Simulation summary

r2SCAN+rVV10 gives one Ca atom on free-standing pristine monolayer 1H-MoS2 (where it lands) (remark: the spin state depends on the k-mesh) a Hirshfeld moment of Ca of 0.40 μB and a net spin moment of 2 μB.